At the PBEsol ΔSCF on r²SCAN+rVV10 geometries level, a C atom (bonded to 3 H and C) of intact adsorbed Pt(MeCp)Me3 on pristine (-111) facet of m-HfO2 (areal coverage of 0.76 per square nanometer) (remark: not checked against measurements) shows a core-level C 1s binding-energy shift (relative to C bonded to 3 H and C in gaseous Pt(MeCp)Me3) of -0.51 eV.
According to RPBE ΔSCF on r²SCAN+rVV10 geometries, a C atom (bonded to 3 H and N; one of 4 alike) of intact adsorbed Zr(NEtMe)4 on bare Mo(110) (coverage 0.65 per nm²) (remark: not checked against measurements) has a core-level C 1s binding-energy shift (relative to C bonded to 3 H and N in gaseous Zr(NEtMe)4, a mean over 4 such atoms, after adding the adsorbate-free surface's work function) of -0.73 eV.